First-principles data

compound & symmetry & case & functional & ⟨vF⟩ [×10⁵ m/s] \\
\hline
tetragonal SrIrGe₃ & I4mm & structure optimized with r2SCAN & LAK & 6.87 \\